First-principles data

## InBiS2 [P-6m2, no. 187]
PET-MAD-S 1.6 (machine-learned potential) results
lowest optical phonon at the zone centre (negative if imaginary): -59.74 cm⁻¹

## β-InSe [P63/mmc], +1.5% biaxial strain in the (0001) plane
PBE+D3(BJ) results
lowest optical phonon at the zone centre (negative if imaginary): 17.84 cm⁻¹

## ordered Sn0.125Ge0.125Si0.75 [R3m, no. 160], external pressure of 2 GPa
DFT (PBE) results
lowest optical phonon at the zone centre (negative if imaginary): 82.07 cm⁻¹

## Li2TaSbO6 [P4/m, no. 83]
DFT (PBE) results
lowest optical phonon at the zone centre (negative if imaginary): -183.9 cm⁻¹